Computed values

- wurtzite GaN in P63mc, Mn on Ga's site next to Zn on Ga's site, charge -1, spin 2, about Cs symmetry, nucleus: Mn with 4 N at 1.89 to 2.01 Å, part of the defect and with the most spin: r²SCAN on HSE06 geometries (remark: transition-metal guests' couplings missed their lab check; the orbital term is left out, and may be large) ⁵⁵Mn isotropic hyperfine coupling constant -74.7 MHz, ⁵⁵Mn anisotropic hyperfine coupling b (A∥ = a + 2b) -19.9 MHz